GGA-PBEsol gives cubic perovskite lead titanate a minimum optical phonon frequency ω_min at the Γ point (imaginary modes negative) of -152.4 cm⁻¹. vdW-DF-C09 gives Cs₂NaHgF₆ [Fm3̄m, No. 225] (at 4 GPa) (remark: without LO-TO splitting) a top zone-centre optical mode of 486 cm⁻¹. r²SCAN predicts that La₃AgO₆ [P2/m, No. 10] (remark: without LO-TO splitting) has a top zone-centre optical mode of 602 cm⁻¹. HISS gives Cd3ZnS4 [Amm2] a calculated minimum vertical band gap of 2.728 eV.